Simulation summary

[HSE06 with spin–orbit coupling] Sr3Ga3Ge2NbO14 in P321, #150, electron carriers: Seebeck coefficient α for a doping density of 1e+18/cm³ at 900 K = -678 μV K⁻¹, Seebeck coefficient α for a doping density of 1e+19/cm³ at 900 K = -480 μV K⁻¹, Seebeck coefficient α for a doping density of 1e+20/cm³ at 900 K = -286 μV K⁻¹, Seebeck coefficient α for a doping density of 1e+21/cm³ at 900 K = -114 μV K⁻¹
[r2SCAN with spin–orbit coupling] BiAl2S4 in P4/nnc, holes: Seebeck coefficient α for a doping density of 1e+18/cm³ at 900 K = 738 μV K⁻¹, Seebeck coefficient α for a doping density of 1e+19/cm³ at 900 K = 540 μV K⁻¹, Seebeck coefficient α for a doping density of 1e+20/cm³ at 900 K = 342 μV K⁻¹, Seebeck coefficient α for a doping density of 1e+21/cm³ at 900 K = 149 μV K⁻¹
[HSE06 with spin–orbit coupling] LiMo2O5(AsO4) in Pmmn, electrons: Seebeck coefficient α for a doping density of 1e+18/cm³ at 900 K = -771 μV K⁻¹, Seebeck coefficient α for a doping density of 1e+19/cm³ at 900 K = -572 μV K⁻¹, Seebeck coefficient α for a doping density of 1e+20/cm³ at 900 K = -374 μV K⁻¹, Seebeck coefficient α for a doping density of 1e+21/cm³ at 900 K = -178 μV K⁻¹
[r2SCAN with spin–orbit coupling] La3RhO6 in R-3, #148, electron carriers (remark: The electrons are so heavy that they may hop rather than move in bands, which the calculation assumes): Seebeck coefficient α for a doping density of 1e+18/cm³ at 900 K = -812 μV K⁻¹, Seebeck coefficient α for a doping density of 1e+19/cm³ at 900 K = -619 μV K⁻¹, Seebeck coefficient α for a doping density of 1e+20/cm³ at 900 K = -420 μV K⁻¹, Seebeck coefficient α for a doping density of 1e+21/cm³ at 900 K = -216 μV K⁻¹
[HSE06 with spin–orbit coupling] ordered Ga0.5Al0.5PS4 in P222, #16, p-type transport: Seebeck coefficient α for a doping density of 1e+18/cm³ at 900 K = 730 μV K⁻¹, Seebeck coefficient α for a doping density of 1e+19/cm³ at 900 K = 532 μV K⁻¹, Seebeck coefficient α for a doping density of 1e+20/cm³ at 900 K = 335 μV K⁻¹, Seebeck coefficient α for a doping density of 1e+21/cm³ at 900 K = 146 μV K⁻¹
[r2SCAN with spin–orbit coupling] ordered Ba0.5Sr0.5S in R-3m, #166, p-type transport: Seebeck coefficient α for a doping density of 1e+18/cm³ at 900 K = 782 μV K⁻¹, Seebeck coefficient α for a doping density of 1e+19/cm³ at 900 K = 584 μV K⁻¹, Seebeck coefficient α for a doping density of 1e+20/cm³ at 900 K = 388 μV K⁻¹, Seebeck coefficient α for a doping density of 1e+21/cm³ at 900 K = 210 μV K⁻¹
[HSE06 with spin–orbit coupling] stibnite Sb2S3 in Pnma, electrons: Seebeck coefficient α for a doping density of 1e+18/cm³ at 900 K = -640 μV K⁻¹, Seebeck coefficient α for a doping density of 1e+19/cm³ at 900 K = -442 μV K⁻¹, Seebeck coefficient α for a doping density of 1e+20/cm³ at 900 K = -245 μV K⁻¹, Seebeck coefficient α for a doping density of 1e+21/cm³ at 900 K = -69 μV K⁻¹
[r2SCAN with spin–orbit coupling] C12H10Cl2HgN2O4 in P-1, #2, p-type transport: Seebeck coefficient α for a doping density of 1e+18/cm³ at 900 K = 725 μV K⁻¹, Seebeck coefficient α for a doping density of 1e+19/cm³ at 900 K = 527 μV K⁻¹, Seebeck coefficient α for a doping density of 1e+20/cm³ at 900 K = 329 μV K⁻¹, Seebeck coefficient α for a doping density of 1e+21/cm³ at 900 K = 135 μV K⁻¹
[HSE06 with spin–orbit coupling] BaAs2P in C2/m, #12, electron carriers: Seebeck coefficient α for a doping density of 1e+18/cm³ at 900 K = -505 μV K⁻¹, Seebeck coefficient α for a doping density of 1e+19/cm³ at 900 K = -374 μV K⁻¹, Seebeck coefficient α for a doping density of 1e+20/cm³ at 900 K = -189 μV K⁻¹, Seebeck coefficient α for a doping density of 1e+21/cm³ at 900 K = -87 μV K⁻¹
[r2SCAN with spin–orbit coupling] low-temperature Mg2NiH4, electron carriers: Seebeck coefficient α for a doping density of 1e+18/cm³ at 900 K = -707 μV K⁻¹, Seebeck coefficient α for a doping density of 1e+19/cm³ at 900 K = -509 μV K⁻¹, Seebeck coefficient α for a doping density of 1e+20/cm³ at 900 K = -314 μV K⁻¹, Seebeck coefficient α for a doping density of 1e+21/cm³ at 900 K = -145 μV K⁻¹
[r2SCAN with spin–orbit coupling] CuAlBr4 in P-42c, #112, electron carriers: Seebeck coefficient α for a doping density of 1e+18/cm³ at 900 K = -496 μV K⁻¹, Seebeck coefficient α for a doping density of 1e+19/cm³ at 900 K = -301 μV K⁻¹, Seebeck coefficient α for a doping density of 1e+20/cm³ at 900 K = -128 μV K⁻¹
[HSE06 with spin–orbit coupling] BaRh2Si9 in C2/c, #15, electron carriers: Seebeck coefficient α for a doping density of 1e+18/cm³ at 900 K = 72 μV K⁻¹, Seebeck coefficient α for a doping density of 1e+19/cm³ at 900 K = 8 μV K⁻¹, Seebeck coefficient α for a doping density of 1e+20/cm³ at 900 K = -195 μV K⁻¹, Seebeck coefficient α for a doping density of 1e+21/cm³ at 900 K = -69 μV K⁻¹
[HSE06 with spin–orbit coupling] InSbS in Cm, #8, p-type transport: Seebeck coefficient α for a doping density of 1e+18/cm³ at 900 K = 624 μV K⁻¹, Seebeck coefficient α for a doping density of 1e+19/cm³ at 900 K = 429 μV K⁻¹, Seebeck coefficient α for a doping density of 1e+20/cm³ at 900 K = 235 μV K⁻¹, Seebeck coefficient α for a doping density of 1e+21/cm³ at 900 K = 88 μV K⁻¹
[HSE06 with spin–orbit coupling] AgCu2TaSe4 in P-42m, #111, p-type transport: Seebeck coefficient α for a doping density of 1e+18/cm³ at 900 K = 694 μV K⁻¹, Seebeck coefficient α for a doping density of 1e+19/cm³ at 900 K = 496 μV K⁻¹, Seebeck coefficient α for a doping density of 1e+20/cm³ at 900 K = 303 μV K⁻¹, Seebeck coefficient α for a doping density of 1e+21/cm³ at 900 K = 132 μV K⁻¹
[HSE06 with spin–orbit coupling] LuPt2B in P6_222, #180, electron carriers: Seebeck coefficient α for a doping density of 1e+18/cm³ at 900 K = 0 μV K⁻¹, Seebeck coefficient α for a doping density of 1e+19/cm³ at 900 K = 0 μV K⁻¹, Seebeck coefficient α for a doping density of 1e+20/cm³ at 900 K = -6 μV K⁻¹, Seebeck coefficient α for a doping density of 1e+21/cm³ at 900 K = -61 μV K⁻¹
[HSE06 with spin–orbit coupling] Y2SiO4Se in Pbcm, holes: Seebeck coefficient α for a doping density of 1e+18/cm³ at 900 K = 742 μV K⁻¹, Seebeck coefficient α for a doping density of 1e+19/cm³ at 900 K = 543 μV K⁻¹, Seebeck coefficient α for a doping density of 1e+20/cm³ at 900 K = 344 μV K⁻¹, Seebeck coefficient α for a doping density of 1e+21/cm³ at 900 K = 139 μV K⁻¹
[r2SCAN with spin–orbit coupling] ordered CuInTe1.5S0.5 in C2, #5, electron carriers (remark: The undoped crystal's own electrons and holes change the coefficient by 10 μV/K or more up to 10¹⁸ per cm³ at 600 K and up to 10¹⁹ at 900 K, and the second set's often at heavier doping and lower temperature too. Those values hang on the gap, and on giving electrons and holes the same relaxation time. r2SCAN usually makes a gap too narrow. HSE06 gives these bands a gap of 0.85 eV): Seebeck coefficient α for a doping density of 1e+18/cm³ at 900 K = -180 μV K⁻¹, Seebeck coefficient α for a doping density of 1e+19/cm³ at 900 K = -201 μV K⁻¹, Seebeck coefficient α for a doping density of 1e+20/cm³ at 900 K = -142 μV K⁻¹
[HSE06 with spin–orbit coupling] LiInSi2O6 clinopyroxene, electron carriers: Seebeck coefficient α for a doping density of 1e+18/cm³ at 900 K = -539 μV K⁻¹, Seebeck coefficient α for a doping density of 1e+19/cm³ at 900 K = -342 μV K⁻¹, Seebeck coefficient α for a doping density of 1e+20/cm³ at 900 K = -160 μV K⁻¹
[r2SCAN with spin–orbit coupling] ordered Zr0.5Ti0.5O2 in P2/c, #13, electron carriers: Seebeck coefficient α for a doping density of 1e+18/cm³ at 900 K = -825 μV K⁻¹, Seebeck coefficient α for a doping density of 1e+19/cm³ at 900 K = -627 μV K⁻¹, Seebeck coefficient α for a doping density of 1e+20/cm³ at 900 K = -429 μV K⁻¹, Seebeck coefficient α for a doping density of 1e+21/cm³ at 900 K = -234 μV K⁻¹
[HSE06 with spin–orbit coupling] ZrP2O6F2 in P-3m1, #164, p-type transport: Seebeck coefficient α for a doping density of 1e+18/cm³ at 900 K = 748 μV K⁻¹, Seebeck coefficient α for a doping density of 1e+19/cm³ at 900 K = 550 μV K⁻¹, Seebeck coefficient α for a doping density of 1e+20/cm³ at 900 K = 351 μV K⁻¹, Seebeck coefficient α for a doping density of 1e+21/cm³ at 900 K = 156 μV K⁻¹
[r2SCAN with spin–orbit coupling] Ba3Bi2O6 in P-1, #2, electron carriers: Seebeck coefficient α for a doping density of 1e+18/cm³ at 900 K = -749 μV K⁻¹, Seebeck coefficient α for a doping density of 1e+19/cm³ at 900 K = -550 μV K⁻¹, Seebeck coefficient α for a doping density of 1e+20/cm³ at 900 K = -352 μV K⁻¹, Seebeck coefficient α for a doping density of 1e+21/cm³ at 900 K = -158 μV K⁻¹
[r2SCAN with spin–orbit coupling] Lu3TaO7 in C222_1, #20, p-type transport: Seebeck coefficient α for a doping density of 1e+18/cm³ at 900 K = 791 μV K⁻¹, Seebeck coefficient α for a doping density of 1e+19/cm³ at 900 K = 592 μV K⁻¹, Seebeck coefficient α for a doping density of 1e+20/cm³ at 900 K = 395 μV K⁻¹, Seebeck coefficient α for a doping density of 1e+21/cm³ at 900 K = 204 μV K⁻¹
[r2SCAN with spin–orbit coupling] TbIrSi3 in I4mm, holes (remark: The undoped crystal's own electrons and holes change the coefficient by 10 μV/K or more up to 10²¹ per cm³ at 300 K, up to 10²¹ at 600 K and up to 10²¹ at 900 K, and the second set's often at heavier doping and lower temperature too. Those values hang on the overlap, and on giving electrons and holes the same relaxation time. In the DFT code and without spin-orbit coupling, HSE06 gives these bands no gap): Seebeck coefficient α for a doping density of 1e+18/cm³ at 900 K = 5 μV K⁻¹, Seebeck coefficient α for a doping density of 1e+19/cm³ at 900 K = 5 μV K⁻¹, Seebeck coefficient α for a doping density of 1e+20/cm³ at 900 K = 5 μV K⁻¹, Seebeck coefficient α for a doping density of 1e+21/cm³ at 900 K = 6 μV K⁻¹
[r2SCAN with spin–orbit coupling] Ba5SrTe6 in C2/m, #12, electron carriers: Seebeck coefficient α for a doping density of 1e+18/cm³ at 900 K = -628 μV K⁻¹, Seebeck coefficient α for a doping density of 1e+19/cm³ at 900 K = -430 μV K⁻¹, Seebeck coefficient α for a doping density of 1e+20/cm³ at 900 K = -237 μV K⁻¹, Seebeck coefficient α for a doping density of 1e+21/cm³ at 900 K = -82 μV K⁻¹